DFT results

Formula  Symmetry  Functional  Remark  Mixing enthalpy with respect to F-43m CsRbSnBr6 and F-43m CsRbSnCl6 [meV atom⁻¹]
CsRbSnBr2Cl4  I-4m2  DFT-HSE06  doubtful: it includes the strain energy of another functional's geometry  3.208